Simulation summary

- Hf2TiSiO8 in I-4m2, Sb incorporated on the Ti sublattice, site fraction 1/4: DFT-HSE06 (remark: doubtful: it includes the strain energy of another functional's geometry) substitutional energy 8.1 eV
- HfW2Fe9 in R-3m, neutral W-site vacancy, periodic cell with 36 atoms: mBEEF DOS within ~0.4 eV of EF 0.774 states/eV per atom, spin polarization near the Fermi level -6.86 %, total spin magnetic moment of the cell 58.2 μ_B, maximum local spin moment 2.495 μ_B
- NbTi2SiC4 (11-20) surface in P3m1, slab thickness = 6.5 Å: DFT-r2SCAN surface energy σ 2.0 J m⁻²
- TlCrC2O6 in R-3, neutral native Cr interstitial, 30-atom supercell, elemental reference states: DFT-r2SCAN energy of formation 2.6 eV
- Sn2TeS6 in P-31m, sheet, 1-layer slab: HSE12s ionisation energy 6.5 eV
- Y2Pd2In in P4/mbm, Cd incorporated on the Pd sublattice, site fraction 1/12: DFT-r2SCAN a 7.771 Å, c 3.688 Å, average distance from the dopant site to its 9 nearest neighbors 3.044 Å, volume change per atom 1.337 %
- Mg2PN3 in Cmc21, Fe substituting for P, 1 in 6: PET-OMat-S (machine-learned potential) substitutional energy 4.0 eV
- CrPt6Cu in Fm-3m, neutral Cu vacancy, 32-atom cell: DFT-r2SCAN mean radial shift ⟨Δr⟩ of the defect's first neighbours (negative if inward) -0.026 Å, largest displacement magnitude among host-lattice atoms 0.026 Å
- Mg3Y2Cu (10-10) surface in P63/mmc, slab thickness = 5.1 Å: r2SCAN+SOC (remark: doubtful) DOS within ~0.2 eV of EF 0.970 states/eV per atom
- Na2CdTiO4 in I-4, P incorporated on the O sublattice, site fraction 1/16: DFT-PBEsol total spin magnetic moment of the cell 1 μ_B, maximum local spin moment 0.454 μ_B
- cubic yttria, P incorporated on the O sublattice, site fraction 1/24: r2SCAN+D3(BJ)-ATM calculated ε(lowest unoccupied) − ε(highest occupied) 1.243 eV
- ordered YIr2Ge0.5Si1.5 in P-4m2, neutral native Si interstitial, 30-atom supercell, elemental reference states: DFT-r2SCAN energy of formation 2.2 eV